Simulation summary

compound; symmetry; functional; result
Ru2TaMg; Fm-3m; r2SCAN meta-GGA; average volume per atom 15.1 Å³ per atom
SnZn2Rh4Fe; P4/mmm; DFT (PBEsol); "D(E) averaged from about 0.2 eV below to about 0.2 eV above EF 0.237 states/eV per atom; spin polarisation near the Fermi level -15.47 %; largest single-site spin moment (m_max) 3.201 μB; magneto-crystalline anisotropy energy per atom (positive values indicate an easy axis) -0.072 meV atom⁻¹; MAE per unit volume (positive for easy-axis anisotropy) -0.826 MJ/m³; orbital magnetic moment of the most magnetic element 0.065 μB"